| compound | case | theory | remark | result |
|---|---|---|---|---|
| pristine GaAs (110) facet | F atom (in F5W; bonded to W; F-W 1.87 Å) of the adsorbed product of the step WF6 → WF5* + F*, 0.74 nm⁻² coverage | r2SCAN ΔSCF on r2SCAN+rVV10 geometries | not checked against measurements; the product may have lower forms; less sure, as electrons probably drifted into a level that the hole pulls down | chemical shift ΔE_b of the fluorine 1s binding energy relative to fluorine bonded to tungsten in WF6 vapour -3.97 eV; core-hole screening part of the F 1s CLS relative to F bonded to W in an isolated WF6 molecule -2.74 eV |
| clean (001) face of HfO2 in the monoclinic phase | F atom (bonded to B, and to Hf of the surface; F-B 1.45 Å, F-surface Hf 2.29 Å) of intact adsorbed BF3, 0.95 nm⁻² coverage | r2SCAN ΔSCF on r2SCAN+rVV10 geometries | not checked against measurements; the surface is metastable, as it has a lower form; partly dissociated, with a bond stretched by over 18%; at best metastable, as a reacted form is lower; a bond of the surface opens | chemical shift ΔE_b of the fluorine 1s binding energy relative to fluorine bonded to boron in BF3 vapour -2.61 eV; F 1s BE shift, initial-state part (reference: F bonded to B in gas-phase BF3) -0.30 eV; core-hole screening part of the F 1s CLS relative to F bonded to B in an isolated BF3 molecule -2.31 eV |
| hydroxylated hexagonal La2O3(0001), with 10.0 OH per nm² | F atom (bonded to 3 La of the surface) of reacted F2 (split into 2 × F (on La)), coverage 0.83 per nm² | r2SCAN ΔSCF on r2SCAN+rVV10 geometries | not checked against measurements; one of several forms of this termination; the surface is metastable, as it has a lower form; other products may be lower; a little less sure, as it converged slowly | BE(F 1s) − BE(F 1s, F bonded to F in F2 gas) -9.26 eV; final-state effect on the fluorine 1s core-level shift from fluorine bonded to another F atom in an isolated F2 molecule -3.11 eV |
| clean In2O3(111) (bixbyite, space group Ia-3) | F atom (in F5W; bonded to W; F-W 1.88 Å) of reacted WF6 (split into F5W (on In and O) and F (on In)), 0.56 nm⁻² coverage | r2SCAN ΔSCF on r2SCAN+rVV10 geometries | not checked against measurements; other products may be lower; less sure, as electrons probably drifted into a level that the hole pulls down | chemical shift ΔE_b of the fluorine 1s binding energy relative to fluorine bonded to tungsten in WF6 vapour -3.07 eV; core-hole screening part of the F 1s CLS relative to F bonded to W in an isolated WF6 molecule -1.18 eV |